Computed values

| compound | space group | system | method | remark | E_vac − E_VBM [eV] |
|---|---|---|---|---|---|
| Li2PbGeSe4 | I-42m, No. 121 | (100) slab, 3.4 Å film | WC | - | 5.47 |
| FrLiHgSe2 | I-4m2, No. 119 | (100) slab, 6.6 Å film | GGA-PBEsol | - | 4.49 |
| Sr2ZnPBi | P2_1/m, No. 11 | (010) slab, 4.5 Å film | r²SCAN | - | 4.07 |
| CrSbS3 | Pnma, No. 62 | (001) slab, 6.3 Å film | HSE12 | - | 5.94 |
| LiO2Cl | P4_2/ncm, No. 138 | ultrathin sheet, 2 layers | HSE06+D3 | - | 5.78 |
| AgBi3O4Br2 | Amm2, No. 38 | (110) slab, 3.9 Å film | HSE | - | 6.87 |
| TeAsCl | P6_3mc, No. 186 | ultrathin sheet, 2 layers | HSE06+D3(BJ) | doubtful | 7.54 |
| SrHOI | Pnma, No. 62 | (110) slab, 9.2 Å film | mBEEF | - | 6.28 |
| BaPdS2 | Cmcm | (110) surface, 5.7 Å film | r²SCAN | - | 3.45 |
| SrI2 | Pbca | (010) surface, 22.7 Å film | HISS | - | 7.50 |
| ordered Mg0.5Hg0.5S | Pmc2_1, No. 26 | (010) slab, 21.0 Å film | HSEsol | - | 6.87 |
| ordered In0.5Ga0.5As0.25Sb0.75 | P3m1, No. 156 | (11-20) slab, 8.8 Å film | r²SCAN | - | 5.02 |
| Cd2ZnSe3 | P31m, No. 157 | (10-10) slab, 12.6 Å film | r²SCAN | - | 6.05 |
| Cs5HBr4 | I4/mmm, No. 139 | (100) slab, 10.1 Å film | HSE | - | 4.40 |
| MgZn2P2 | P-3m1, No. 164 | (11-20) slab, 5.9 Å film | HISS | - | 5.48 |
| SnAt2 | - | In-on-Sn substitution in a sheet, 1 in 12 | HISS | - | 5.42 |
| RbFeMo2O8 | P-3 | (10-10) surface, 14.8 Å film | HSEsol | not the ground state | 6.47 |
| MgBi2O4 | C2/m | (010) surface, 8.4 Å film | PBEsol+D3(BJ) | - | 5.22 |
| ordered Ga0.5Al0.5Se0.5S0.5 | P-3m1, No. 164 | ultrathin sheet, 1 layer | rVV10 | doubtful | 5.70 |
| Sr2Ta2O7 | C2/m | (110) surface, 16.7 Å film | r2SCAN+D3(BJ) | - | 6.32 |
| CdHg4Se2Te3 | R3m | (11-20) surface, 6.8 Å film | LDA | - | 5.17 |
| KCuTe | P63/mmc | (11-20) surface, 6.6 Å film | LDA | - | 4.30 |
| Cs2SrSn2Se4 | C2/m, No. 12 | (010) slab, 8.5 Å film | HISS | doubtful: the cells may differ in a second way, such as a distortion that only some of them made, so their differences needn't come from the stated change | 4.64 |
| Ba4N2HBr | R-3m, No. 166 | (11-20) slab, 10.0 Å film | LDA | - | 1.80 |